Computed values

DFT (r2SCAN) predicts that rhombohedral CaPbTi$_2$O$_6$ (R3) has a calculated band gap of 2.66 eV.

hybrid DFT (HSE06) gives hexagonal BaAgSb (P6$_3$/mmc) a calculated band gap of 0.50 eV.

hybrid DFT (HSE06) predicts that rhombohedral zinc hexafluorogermanate (R-3) has a calculated band gap of 7.27 eV.

r²SCAN+rVV10 predicts that tetragonal cerium(IV) germanate (I4$_1$/amd) has a density of 5.69 g/cm³, an energy above competing phases of 63 meV/atom and a cohesive energy of 6.07 eV/atom.